| Formula | System | Functional | Remark | Result |
|---|---|---|---|---|
| R-stacked bilayer of trigonal prismatic WSe2 with the top-layer anions directly above the bottom-layer metal atoms | 1 GPa pressure applied perpendicular to the layers, first letter is the lowest site, anion sites in capitals | DFT (LDA) | not checked against measurements | interlayer spacing between the facing atomic planes 2.964 Å; electrostatic potential step (vacuum above minus below) -82.4 mV; interlayer shear mode of rigid layers 19.4 cm-1; interlayer breathing mode of rigid layers 31.1 cm-1; splitting of the top two valence bands at K 99 meV; mean electrostatic potential at the upper layer's atoms minus the lower's -79.0 mV |
| 2L PtS2 with parallel AbC BcA stacking | stacking order: bottom → top, anions: uppercase | r2SCAN+rVV10 | - | interlayer spacing between the facing atomic planes 3.066 Å; interlayer shear mode of rigid layers 14.8 cm-1; interlayer breathing mode of rigid layers 29.8 cm-1 |
| bilayer of H-WSTe (Te-W-S from the bottom) on MoSe2 in AbA BcB stacking | anion positions in capital letters, lowest plane first, strained to remove the lattice mismatch | r2SCAN+rVV10 | not checked against measurements | interlayer spacing between the facing atomic planes 3.508 Å; electrostatic potential step (vacuum above minus below) -1356.6 mV; interlayer shear mode of rigid layers 13.2 cm-1; interlayer breathing mode of rigid layers 25.9 cm-1; electron transfer from the lower layer to the upper -3.94 ×10¹² cm⁻² |
| bilayer HfSe2 (antiparallel, AbC AcB stacking) | anion sites in capitals, lowest plane first, at a biaxial strain of -2% | DFT (LDA) | not checked against measurements; rough, as the gap is nearly or fully closed | interlayer spacing between the facing atomic planes 2.959 Å; electrostatic potential step (vacuum above minus below) 24.3 mV; interlayer shear mode of rigid layers 11.7 cm-1; interlayer breathing mode of rigid layers 29.4 cm-1; mean electrostatic potential at the upper layer's atoms minus the lower's -0.5 mV |